Calculated properties

PBEsol gives TiO2 with a rutile-type crystal structure (epitaxial (101) film with 25% of the strain needed to match IrO2, P21/c symmetry) (remark: not checked against measurements; its symmetry isn't settled; a negative frequency is imaginary) a lowest optical phonon frequency ω(Γ) for the 24-atom cell with no LO-TO correction of -14 cm-1 and a highest optical phonon frequency at q = 0 (24-atom cell, no non-analytical correction) of 798 cm-1.